Q: What does transition-state theory on r2SCAN+rVV10 (no better than guessing on published processes) give for the initial uptake of bis(ethylcyclopentadienyl)ruthenium after the inhibitor acetic acid (100 Pa; a layer with a one-molecule gap in each cell wherever it stays, which leaves SiOCH with none) on clean W(110) vs. methylated amorphous SiO2 as a proxy for SiOCH, with Si-CH3 and OH densities of 2.8 and 1.4 nm⁻² (precursor gas at 10 Pa) (remark: this method missed its lab check on sticking probabilities; first steps on ideal surfaces, not a film's selectivity; one patch of a glass that a learned potential made; the slab may have a lower form; this approach missed its lab check on selectivity; uptake on SiOCH may be too high; uptake on W(110) is rough)?
A: The log10 of the relative uptake rate on W(110) versus SiOCH at 250 °C is 3.2 and the log10 of the relative uptake rate on W(110) versus SiOCH at 350 °C is 1.8.